1. WTaSi (Ima2, No. 46): MACE-MPA-0 (machine-learned potential) volume 15.0 Å³ per atom
2. L10 TiGa: PBE volume 15.8 Å³ per atom